{"formula": "Al3PtHf3Ge2(10-10) surface", "sg": "P-62m", "case": "t_film = 17.6 Å", "xc": "HSE06", "calculated band gap [eV]": 0.0}
{"formula": "BeCs4P2(11-20) surface", "sg": "R-3m", "case": "t_film = 12.0 Å", "xc": "PBEsol", "surface energy [J/m²]": 0.2}
{"formula": "PdAu3Cu2In3", "sg": "P-62m", "case": "(10-10) surface, 19.8 Å film", "xc": "PBEsol", "remark": "doubtful", "density of states within about 0.2 eV of the Fermi level [states/eV per atom]": 0.359}
{"formula": "IrPtSn4", "sg": "P4/mmm", "xc": "SCAN+rVV10", "density of states within about 0.2 eV of the Fermi level [states/eV per atom]": 0.215}
{"formula": "Ti2GaC MAX phase", "sg": "P63/mmc", "case": "Br substituting for C, 1 in 8", "xc": "PBEsol+DMFT", "largest lasting moment of a d shell in the paramagnet [μB]": 0.144, "largest instantaneous moment of a d shell [μB]": 1.606}
{"formula": "PdSrSe2", "sg": "Cmcm", "xc": "PBEsol+DMFT", "largest lasting moment of a d shell in the paramagnet [μB]": 0.015, "largest instantaneous moment of a d shell [μB]": 0.771}
{"formula": "Fe5Mn6Ge", "sg": "Cmmm", "xc": "PBEsol", "volume [Å³ per atom]": 11}
{"formula": "Ni5Pt2Pd", "sg": "Cmmm", "xc": "PBEsol", "density of states within about 0.4 eV of the Fermi level [states/eV per atom]": 1.541, "spin polarisation near the Fermi level [%]": -45.42, "largest spin moment on one atom [μB]": 0.697, "energy of mixing from Pt3Ni5 and Pd3Ni5 in the Cmmm structure [meV/atom]": -8.657}
{"formula": "NiNb(110) surface", "sg": "P4/mmm", "case": "t_film = 13.4 Å", "xc": "WC", "density of states within about 0.2 eV of the Fermi level [states/eV per atom]": 1.018}
{"formula": "Mg5S3TeSe", "sg": "Imm2", "xc": "PET-OMat-S (machine-learned potential)", "volume [Å³ per atom]": 20}
{"formula": "Hg2Cd2SSe3", "sg": "R3m", "xc": "r2SCAN", "lattice constant a [Å]": 4.315, "lattice constant c [Å]": 42.27}
{"formula": "CdHg3S2Te2", "sg": "R3m", "case": "As substituting for S (site 2 of 2), 25% As", "xc": "r²SCAN+D3(BJ)-ATM", "calculated gap between filled and empty levels [eV]": 0.000}
{"formula": "SnGeSe4", "sg": "C2/c", "case": "two-dimensional structure, layer count 2", "xc": "HSE06+D3", "mean distance to the nearest neighbour [Å]": 2.577, "height between the outermost atoms [Å]": 9.408, "mean spacing of the layers [Å]": 6.322}
{"formula": "SnAl3IrY3Ge", "sg": "P3", "case": "neutral interstitial C atom, supercell of 27 atoms", "xc": "HSE06", "density of states within about 0.4 eV of the Fermi level [states/eV per atom]": 0.259}
{"formula": "CoCrV2", "sg": "P4/mmm", "xc": "PBEsol", "bulk modulus [GPa]": 234}
{"formula": "Ta6Nb5", "sg": "C2/m", "case": "(001) surface, 18.5 Å film", "xc": "HSE06", "work function [eV]": 3.8}
{"formula": "In4Rh5Nb(101) surface", "sg": "P4/mmm", "case": "t_film = 11.9 Å", "xc": "HSE06", "density of states within about 0.2 eV of the Fermi level [states/eV per atom]": 0.368}
{"formula": "Ti3SiO8", "sg": "Pm", "case": "neutral O vacancy (site 3 of 8), 24-atom cell, from the pure elements", "xc": "PBEsol", "formation energy [eV]": 5.7}
{"formula": "AgAuHf", "sg": "P4/nmm", "case": "neutral Hf vacancy, 24-atom supercell, referenced to the pure elements", "xc": "vdW-DF-cx", "remark": "doubtful: it includes the strain energy of another functional's geometry", "formation energy [eV]": 3.5}
{"formula": "AlGaFe3(10-11) surface", "sg": "R-3m", "case": "t_film = 4.2 Å", "xc": "PBEsol", "net magnetic moment [μB per atom]": 1.2}
{"formula": "PtMo4Ta5(110) surface", "sg": "P4/mmm", "case": "t_film = 6.8 Å", "xc": "r2SCAN", "work function [eV]": 4.7}
{"formula": "Rh2B", "sg": "Pnma", "case": "(010) surface, 7.5 Å film", "xc": "r2SCAN", "mean distance to the nearest neighbour [Å]": 2.066, "distance between the film's outermost nuclei [Å]": 6.151, "shortest distance between two atoms [Å]": 1.998}
{"formula": "SrTe2", "sg": "Pnma", "case": "neutral Te vacancy (8-fold site), 24-atom simulation cell, Sr-rich chemical potentials", "xc": "PBEsol", "formation energy [eV]": -0.7}
{"formula": "CaSb3", "sg": "C2/m", "case": "neutral Sb vacancy (5-fold site), supercell of 32 atoms", "xc": "r2SCAN", "mean outward shift of the defect site's first shell of neighbours [Å]": -0.269, "largest shift of a host atom [Å]": 0.445}